gas-phase dissociation ZnCl(dmp)⁺ → Zn(dmp) + Cl⁺, dmp: 3-dimethylaminopropyl by ωB97M-V//ωB97X-D3(BJ) (remark: not checked against measurements) → dissociation energy (T = 0 K) 9.97 eV
La-doped wurtzite Al0.67Sc0.33N with La on 8.33% of cation sites, (0001) film under 0% biaxial strain, one quasirandom Al28Sc16La4N48 supercell, lowest of the unconstrained polarization-reversal paths found, 48 f.u. reversed by HSE06 on r2SCAN+rVV10 geometries → calculated band gap (at the transition state) 3.6 eV
[TaCl2(OH)4]⁻ anion in water, octahedral coordination, spin singlet by ωB97M-V/SMD//B3LYP-D4 with 12 explicit outer waters → sum of IAO charges on the outer-shell water molecules -0.05 e
an O vacancy near the interface of amorphous HfO2 on amorphous InGa3Zn2O8, 5.0 Å into the amorphous InGa3Zn2O8 from interface 2, at a site bonded to 2 Ga + 1 In by HSE06 (remark: one site in one model) → total spin magnetic moment (q = 0) 0.00 μ_B, nearest Ga–Ga spacing across the vacancy for q = 0 2.51 Å